Q: What does PBEsol+DMFT give for Sc4PdPt3 (space group R-3m)?
A: The largest lasting moment of a d shell in the paramagnet is 0.017 μB, the largest instantaneous moment of a d shell is 0.727 μB and the mass enhancement of the quasiparticles is 1.002.

Q: What does r²SCAN give for RaSb2O6 (space group P-31m)?
A: The mean electron mass is 0.39 electron masses.

Q: What does r2SCAN+D3(BJ) give for Ta2PdS6 (space group C2/m) (biaxial ε∥ = +0.75%, (001) plane)?
A: The longest distance from Ta to its first shell of neighbours is 2.599 Å and the strain normal to the (001) plane is -0.186 %.

Task: estimate the WC result for Cs2CdSbH (space group P21/m).
Answer: calculated band gap 1.35 eV

Q: What does rVV10 give for C6H6N2O2Te (space group P-1) (at 1 GPa) (remark: doubtful)?
A: The hole mass (harmonic mean over directions) is 1.927 m_e.

Q: What does PET-OMAD-S (machine-learned potential) give for Ti (space group R-3m) (uniaxially strained by +1.6% along [1-100])?
A: The energy relative to the unstrained cell is 0.633 meV/atom and the uniaxial stress, positive in tension is 0.587 GPa.

Q: What does TPSS give for LaKSeTe (space group R3m)?
A: The calculated smallest direct gap is 2.334 eV.

Task: estimate the PET-OMat-S (machine-learned potential) result for Mn3S2Se (space group P63mc).
Answer: shear modulus (Hill average) 18.27 GPa, Young's modulus (Hill average) 49.25 GPa, elastic constant C11 78.13 GPa, elastic constant C12 40.05 GPa, elastic constant C13 40.48 GPa and elastic constant C33 88.04 GPa

Task: estimate the PET-OMat-S (machine-learned potential) result for Nb4ZrFe5 (space group P4/mmm) (at 6 GPa).
Answer: bulk modulus 198 GPa

Task: estimate the LAK result for Sc2RuPd (space group Fm-3m).
Answer: density of states within about 0.2 eV of the Fermi level 0.328 states/eV per atom and mean Fermi velocity 4.966 10⁵ m/s

Task: estimate the PBEsol+SOC result for beta-Co2P2O7.
Answer: net moment 0.54 μB per atom

Task: estimate the r2SCAN+D3(BJ) result for Al2BAs3 (space group Imm2) (applied [001]–[100] shear of +0.75%).
Answer: calculated smallest direct gap 1.341 eV